PBEsol run on Al₂Sr [Fd3̄m, No. 227], on the lattice of LaAl2 finished: average distance from each atom to its closest neighbor = 3.014 Å, average distance from the Sr site to its 16 nearest neighbors = 3.379 Å
PBEsol run on ordered Hf₀.₅Ti₀.₅N [R3m, No. 160], on the lattice of HfZrN2 finished: average distance from each atom to its closest neighbor = 2.102 Å, average distance from the Ti site to its 4 nearest neighbors = 2.086 Å
PBEsol run on PtTe [P63/mmc], on the lattice of ZrTe finished: average distance from each atom to its closest neighbor = 2.898 Å, average distance from the Pt site to its 6 nearest neighbors = 2.898 Å
PBEsol run on rock-salt TiC [Fm-3m], +1.6% biaxial strain in the (110) plane, other dimensions held finished: average distance from each atom to its closest neighbor = 2.164 Å, min. Ti–1NN distance = 2.164 Å, largest Ti–ligand distance in the first coordination shell = 2.181 Å
r2SCAN run on cubic Rb2GeF6 [Fm-3m], on the lattice of Rb2PdF6 finished: average distance from each atom to its closest neighbor = 2.082 Å, average distance from the Ge site to its 6 nearest neighbors = 1.812 Å
PBEsol run on cesium bromide [Fm3̄m, No. 225], on the lattice of CsCl finished: average distance from each atom to its closest neighbor = 3.451 Å, average distance from the Br site to its 6 nearest neighbors = 3.451 Å
r2SCAN run on ordered Sn₀.₂₅Si₀.₇₅ [P4̄m2, No. 115], on the lattice of GeSi3 finished: average distance from each atom to its closest neighbor = 2.339 Å, average distance from the Sn site to its 4 nearest neighbors = 2.465 Å
PBEsol run on B32 lithium aluminide, +2% biaxial strain in the (001) plane, other dimensions held finished: average distance from each atom to its closest neighbor = 2.773 Å, min. Al–1NN distance = 2.773 Å, largest Al–ligand distance in the first coordination shell = 2.773 Å
PBEsol run on Co₂RuMo [P4/mmm, No. 123], on the lattice of TaRuCo2 finished: average distance from each atom to its closest neighbor = 2.604 Å, average distance from the Mo site to its 12 nearest neighbors = 2.607 Å
PBEsol run on zinc-blende beryllium selenide [F4̄3m, No. 216], -2.25% biaxial strain in the (001) plane, other dimensions held finished: average distance from each atom to its closest neighbor = 2.185 Å, min. Se–1NN distance = 2.185 Å, largest Se–ligand distance in the first coordination shell = 2.185 Å
PBEsol run on ordered Si₀.₅Ge₀.₂₅Sn₀.₂₅ [P4̄m2, No. 115], +2% biaxial strain in the (001) plane, other dimensions held finished: average distance from each atom to its closest neighbor = 2.504 Å, min. Ge–1NN distance = 2.473 Å, largest Ge–ligand distance in the first coordination shell = 2.473 Å
PBEsol run on Al₂InP₂As [I4̄m2, No. 119], +3% biaxial strain in the (001) plane, other dimensions held finished: average distance from each atom to its closest neighbor = 2.473 Å, min. P–1NN distance = 2.438 Å, largest P–ligand distance in the first coordination shell = 2.576 Å
PBEsol run on Li3Sb [Fm-3m], +1.6% uniaxial strain along [110], other dimensions held finished: average distance from each atom to its closest neighbor = 2.808 Å, min. Sb–1NN distance = 2.807 Å, largest Sb–ligand distance in the first coordination shell = 2.841 Å
PBEsol run on anti-NiAs-type niobium nitride, +2% biaxial strain in the (0001) plane, other dimensions held finished: average distance from each atom to its closest neighbor = 2.221 Å, min. Nb–1NN distance = 2.221 Å, largest Nb–ligand distance in the first coordination shell = 2.221 Å
PBEsol run on ordered In₀.₂₅Ga₀.₇₅P [P4̄m2, No. 115], on the lattice of InGa3As4 finished: average distance from each atom to its closest neighbor = 2.480 Å, average distance from the P site to its 4 nearest neighbors = 2.499 Å
PBEsol run on wurtzite HgS [P63mc] (remark: doubtful) finished: average distance from each atom to its closest neighbor = 2.547 Å